DFT results

## clean Ru(0001), reaction TiCl4 → TiCl3* + Cl*, 1.01 nm² supercell
r2SCAN+rVV10 results
remark: other bonds change too
Ti–Cl separation at the saddle point for the bond that breaks: 3.26 Å
lower limit of the transition-state imaginary frequency: 80 cm-1
zero-point correction to the TS energy referenced to the separated reactants: -0.01 eV

## α-cristobalite SiO2(101) with 4.9 single silanols per nm², etch step (*O)3Ti(OH) + HCl(g) → (*O)3TiCl + H2O(g) (HCl replacing OH; Ti in place of the reacting Si atom), 1.63 nm² cell
r2SCAN+rVV10 results
remark: the saddle covers only a later part of the step
Ti-Cl distance at the transition state (a bond that the reaction forms): 2.26 Å
O-H distance at the transition state (a bond that the reaction forms): 0.97 Å
chlorine–hydrogen separation in the transition state for the bond that breaks: 2.22 Å
titanium–oxygen separation in the transition state for the bond that breaks: 3.18 Å